Calculated properties

Calculations on rhombohedral AgGaSn (R3m) with PBE yield a D(E) averaged from about 0.2 eV below to about 0.2 eV above E_F of 0.397 states/eV per atom and a mean carrier speed at the Fermi energy of 10.05 10⁵ m/s. Calculations on tetragonal AlPN2 (P-4m2) with PBE yield a D(E) averaged from about 0.2 eV below to about 0.2 eV above E_F of 0.189 states/eV per atom. Calculations on tetragonal Zr2Ni (I4/mcm) with r²SCAN yield a D(E) averaged from about 0.2 eV below to about 0.2 eV above E_F of 0.931 states/eV per atom, a Drude plasma energy ħω_p averaged over directions of 3.073 eV, a bare in-plane plasma frequency ω_p,ab of 3.285 eV, an unscreened plasma frequency along c of 2.599 eV, a ρ_0λ averaged over transport directions of 14.46 10⁻¹⁶ Ω m² and a ρ_0λ within the basal plane of 13.33 10⁻¹⁶ Ω m². Calculations on tetragonal NbGa3 (I4/mmm) with r²SCAN yield a D(E) averaged from about 0.2 eV below to about 0.2 eV above E_F of 0.138 states/eV per atom, a Drude plasma energy ħω_p averaged over directions of 2.144 eV, a bare in-plane plasma frequency ω_p,ab of 2.088 eV, an unscreened plasma frequency along c of 2.253 eV, a ρ_0λ averaged over transport directions of 51.92 10⁻¹⁶ Ω m² and a ρ_0λ within the basal plane of 59.51 10⁻¹⁶ Ω m². With PBEsol, we obtain for AgPdSn2 (P-3m1) a D(E) averaged from about 0.2 eV below to about 0.2 eV above E_F of 0.350 states/eV per atom, a mean carrier speed at the Fermi energy of 9.898 10⁵ m/s, a Hill shear modulus of 23.98 GPa, an E_Hill of 66.25 GPa, a C11 of 112.2 GPa and a C12 of 92.69 GPa. Calculations on cubic yttrium hexaboride (Pm-3m) with LDA yield a D(E) averaged from about 0.2 eV below to about 0.2 eV above E_F of 0.121 states/eV per atom. Calculations on trigonal AgCuAl3 (P3m1) with LDA yield a D(E) averaged from about 0.2 eV below to about 0.2 eV above E_F of 0.275 states/eV per atom. Calculations on tetragonal In2BAs2Sb (I-4m2) with PBEsol yield a D(E) averaged from about 0.2 eV below to about 0.2 eV above E_F of 0.223 states/eV per atom.